Simulation summary

| compound | functional | result |
|---|---|---|
| SiCl(CH<sub>3</sub>) + H<sub>3</sub>CH<sub>2</sub>Si–F insertion reaction | OrbMol (a learned potential, on PBE0 structures) | binding energy of the complex 25.29 kJ/mol; insertion barrier 25.53 kJ/mol; reaction energy -177.13 kJ/mol |
| H<sub>3</sub>Si–SiH<sub>3</sub> bond insertion by As(NH<sub>2</sub>) | OrbMol (a learned potential, on PBE0 structures) | insertion barrier 29.95 kJ/mol; reaction energy -185.69 kJ/mol; singlet-triplet gap of the attacker -11.80 kJ/mol |
| Σ = 19 (116) copper grain boundary with C inserted into cavity 1, a second C substituted at the expanded site and the compressed site left vacant | PET-MAD (a learned potential) | segregation energy per defect -1.15 eV; boundary energy -0.141 J/m²; excess volume 0.524 Å |
| a (11-22) grain boundary in Ru with its roomy atom taken out | r²SCAN | segregation energy per defect -0.224 eV; boundary energy 2.53 J/m²; excess volume 0.578 Å; specific resistance 0.6335 fΩ m² |
| Sb substituting for Si in plane 5 (site 3, 4 Si neighbors) at the a-Ti<sub>0.50</sub>Si<sub>0.50</sub>/Si interface, wide sample 3 | r2SCAN (VASP, relaxed) | segregation energy from the bulk -0.288 eV; shift of the electron barrier -0.338 eV; volume added by the dopant 5.26 Å³ |
| O<sub>ads</sub> on Fe/V(110) capped with one monolayer of Al | PET-MAD (a learned potential) | O adsorption energy at 1/4 ML -5.54 eV; O adsorption energy from 1/4 to 1/2 ML -5.34 eV; O adsorption energy from 1/2 to 1 ML -5.48 eV; upright O vibration at 1/4 ML 476 cm⁻¹ |
| O hopping along Si⁴⁺-SiH2(for O)-Si⁴⁺ in amorphous SiO2, model C (across 20: Si-O-Si 131°) | PET-MAD (a learned potential) | formation energy relative to the atom in crystalline Si -4.18 eV; energy change in the hop 1.93 eV |
| substitutional P on Si site 4 (1 Ni and 4 Si neighbors) in layer 2 of the a-Ni<sub>0.50</sub>Si<sub>0.50</sub>/Si interface (sample 2) | r2SCAN (VASP, relaxed) | segregation energy from the bulk -0.598 eV; shift of the electron barrier -0.292 eV; volume added by the dopant 0.506 Å³ |
| Ga for Si in plane 4 (site 1, with 1 Ge and 3 Si as neighbours) at a contact of amorphous Ti0.50(Si,Ge)0.50 on Si0.5Ge0.5, sample 4 | a tunnelling model on r2SCAN (VASP, relaxed) | log10 of the contact resistivity in Ω cm² -9.35 |
| form 2 of the Σ5(100) twist CSL boundary in Cu | r2SCAN (our DFT code, on a learned potential's structure, mesh ang: 45) | boundary energy 1.03 J/m² |
| interface sample 2 of amorphous Ni<sub>0.50</sub>(Si,Ge)0.50 on Si<sub>0.5</sub>Ge<sub>0.5</sub> with Ge replaced by Sn in layer 3 (site 4, 4-fold coordinated by Si) | r2SCAN (VASP, relaxed) | segregation energy from the bulk -0.13 eV; shift of the electron barrier 0.00816 eV; volume added by the dopant 6.22 Å³ |
| (10-15) grain boundary in Ru with interstitial S at site 2 | PET-MAD (a learned potential) | segregation energy per defect -1.37 eV; boundary energy 1.01 J/m²; excess volume 0.436 Å |
| O/Os(0001) after exposure to 100 L of O<sub>2</sub> at 300 K | kinetic Monte Carlo on BEEF-vdW (Quantum ESPRESSO) | oxygen coverage 0.68 ML |
| O–Si(IV)–O hopping pathway for lithium at the interface between Si(001) and SiO<sub>2</sub> (structure B, total charge +1, around site 22, Si–O–Si bridges of 150° and 152°) | PET-MAD (a learned potential) | formation energy relative to the atom in crystalline Si and a host with the same charge -0.7 eV; migration barrier 0.168 eV |
| atomic oxygen on a -0.5% strained Be(0001) surface | PET-MAD (a learned potential) | O adsorption energy at 1/4 ML -4.47 eV; O adsorption energy from 1/4 to 1/2 ML -4.43 eV; O adsorption energy from 1/2 to 1 ML -2.78 eV; upright O vibration at 1/4 ML 486 cm⁻¹ |
| B_Ge at the a-Ti<sub>0.50</sub>(Si,Ge)0.50/Si<sub>0.5</sub>Ge<sub>0.5</sub> interface (wide sample 6, plane 1, site 6, neighbors: 1 Ti, 1 Ge, 2 Si) | r2SCAN (VASP, relaxed) | segregation energy from the bulk 0.213 eV; shift of the electron barrier 0.0637 eV; volume added by the dopant -17.2 Å³ |
| oxygen on a monolayer of Pd on Au(111) | PET-MAD (a learned potential) | O adsorption energy at 1/4 ML -2.48 eV; O adsorption energy from 1/4 to 1/2 ML -1.86 eV; O adsorption energy from 1/2 to 1 ML -0.748 eV; upright O vibration at 1/4 ML 407 cm⁻¹ |
| H-doped Ir Σ3(111) grain boundary (interstitial site 1) | PET-MAD (a learned potential, grain ang: 18, relaxed ang: 12) | segregation energy per defect -0.275 eV; boundary energy -0.64 J/m²; excess volume 0.530 Å |
| a-Ti<sub>0.50</sub>Si<sub>0.50</sub>/Si interface model 9 with B_Si in plane 3 (site 1, 4 Si in the first shell) | a tunnelling model on r2SCAN (VASP, relaxed) | log10 of the contact resistivity in Ω cm² -8.98 |
| Σ3(111) GB in Ir with Si segregated to the large-volume substitutional site in a 2-fold supercell | r²SCAN | segregation energy per defect -0.307 eV; excess volume 0.994 Å; specific resistance 0.7924 fΩ m² |
| S hopping along O-Si⁴⁺-NH(for O) in amorphous SiO2, model E (around 31: Si-O-Si 120° and 120°) | HSE06 (VASP, on a learned potential's structure) | energy change in the hop -0.291 eV; migration barrier 1.53 eV |
| O on Re–Pd–Re(0001) under +4.2% strain | PET-MAD (a learned potential) | O adsorption energy at 1/4 ML -5.19 eV; O adsorption energy from 1/4 to 1/2 ML -4.77 eV; O adsorption energy from 1/2 to 1 ML -3.69 eV; upright O vibration at 1/4 ML 397 cm⁻¹ |
| (20-23) grain boundary in ruthenium with interstitial carbon at both site 1 and site 2 | PET-MAD (a learned potential) | segregation energy per defect -0.915 eV; boundary energy 0.55 J/m²; excess volume 0.467 Å |
| S migration along the Si²⁺–O–Si³⁺ bridge at the Si(110)/SiO<sub>2</sub> interface (model C, across site 31, Si–O–Si angle 153°) under a strain of -0.1% | PET-MAD (a learned potential) | energy change in the hop 0.242 eV; migration barrier 0.242 eV |